compound, case, functional, remark, energy of the transition state with respect to the separated reactants [eV], transition-state energy relative to the adsorbed state [eV], "shift of the transition-state energy by the inhibitor, inhibited less uninhibited surface, each at its best site [eV]"
OH-terminated amorphous HfO2 (6.7 OH nm⁻²), "reaction O-H* + MoCl5 → O-MoCl4* + HCl at a full inhibitor layer of trimethoxy(propyl)silane (bound by Si(nPr)(OMe)3 + H* → SiC5H13O2* + CH4O; 2.5 per nm²), 1.19 nm² supercell", optB88-vdW//r²SCAN+rVV10, "not checked against measurements; from a constrained structure, not a true saddle; one patch of a glass that a learned potential made; the true top may be higher", 1.10, 1.93, 2.99